DFT results

formula	space group	functional	result
Sc2Os5B4	Pbam, no. 55	DFT (r2SCAN)	average atomic basin volume of scandium from Bader analysis 9.0 Å^3; average atomic basin volume of osmium from Bader analysis 16.4 Å^3; average atomic basin volume of boron from Bader analysis 7.4 Å^3
V2Ru3Rh3	Pmmm, no. 47	DFT (r2SCAN)	average atomic basin volume of vanadium from Bader analysis 9.1 Å^3; average atomic basin volume of ruthenium from Bader analysis 14.8 Å^3; average atomic basin volume of rhodium from Bader analysis 15.0 Å^3
K6FeBr8	I4/mmm, no. 139	r2SCAN+U+rVV10	average atomic basin volume of potassium from Bader analysis 21.8 Å^3; average atomic basin volume of iron from Bader analysis 12.6 Å^3; average atomic basin volume of bromine from Bader analysis 42.6 Å^3
MgRhIrO6	P-31c, no. 163	DFT (r2SCAN)	average atomic basin volume of magnesium from Bader analysis 4.2 Å^3; average atomic basin volume of rhodium from Bader analysis 10.9 Å^3; average atomic basin volume of iridium from Bader analysis 10.8 Å^3; average atomic basin volume of oxygen from Bader analysis 10.9 Å^3
trigonal Te	P3121, no. 152	r2SCAN+rVV10	average atomic basin volume of tellurium from Bader analysis 34.2 Å^3
BiCm3O3	C2/m, no. 12	DFT (r2SCAN)	average atomic basin volume of bismuth from Bader analysis 40.4 Å^3; Bader basin volume averaged over Cm sites 19.8 Å^3; average atomic basin volume of oxygen from Bader analysis 14.5 Å^3
Ga2TiO5	C2/c, no. 15	DFT (r2SCAN)	average atomic basin volume of gallium from Bader analysis 7.2 Å^3; average atomic basin volume of titanium from Bader analysis 6.8 Å^3; average atomic basin volume of oxygen from Bader analysis 12.0 Å^3
LiSrSbS3	P21/c, no. 14	DFT (r2SCAN)	average atomic basin volume of lithium from Bader analysis 4.2 Å^3; average atomic basin volume of strontium from Bader analysis 19.1 Å^3; average atomic basin volume of antimony from Bader analysis 24.5 Å^3; average atomic basin volume of sulfur from Bader analysis 33.5 Å^3
Ba2SmOsO6	Fm-3m, no. 225	DFT (r2SCAN)	average atomic basin volume of barium from Bader analysis 23.2 Å^3; average atomic basin volume of samarium from Bader analysis 14.4 Å^3; average atomic basin volume of osmium from Bader analysis 10.5 Å^3; average atomic basin volume of oxygen from Bader analysis 13.5 Å^3
La2Ni3ZnAs4	P-4m2, no. 115	DFT (r2SCAN)	average atomic basin volume of lanthanum from Bader analysis 20.8 Å^3; average atomic basin volume of nickel from Bader analysis 13.5 Å^3; average atomic basin volume of zinc from Bader analysis 13.4 Å^3; average atomic basin volume of arsenic from Bader analysis 20.3 Å^3
CuAu5Zn4	P4/mmm, no. 123	DFT (r2SCAN)	average atomic basin volume of copper from Bader analysis 11.1 Å^3; average atomic basin volume of gold from Bader analysis 19.6 Å^3; average atomic basin volume of zinc from Bader analysis 11.2 Å^3
τ-Ti3Co20B6	-	DFT (r2SCAN)	average atomic basin volume of titanium from Bader analysis 9.0 Å^3; average atomic basin volume of cobalt from Bader analysis 10.7 Å^3; average atomic basin volume of boron from Bader analysis 7.6 Å^3
double perovskite Cs2NaScF6	-	DFT (r2SCAN)	average atomic basin volume of cesium from Bader analysis 31.3 Å^3; average atomic basin volume of sodium from Bader analysis 8.6 Å^3; average atomic basin volume of scandium from Bader analysis 8.1 Å^3; average atomic basin volume of fluorine from Bader analysis 15.4 Å^3
FeZn15	P-6m2, no. 187	DFT (r2SCAN)	average atomic basin volume of iron from Bader analysis 13.3 Å^3; average atomic basin volume of zinc from Bader analysis 13.9 Å^3
Zr3Fe2Zn3	P-62m, no. 189	DFT (r2SCAN)	average atomic basin volume of zirconium from Bader analysis 15.3 Å^3; average atomic basin volume of iron from Bader analysis 17.4 Å^3; average atomic basin volume of zinc from Bader analysis 18.7 Å^3
BiSb2Te3	P-3m1, no. 164	r2SCAN+rVV10	average atomic basin volume of bismuth from Bader analysis 27.2 Å^3; average atomic basin volume of antimony from Bader analysis 29.6 Å^3; average atomic basin volume of tellurium from Bader analysis 37.7 Å^3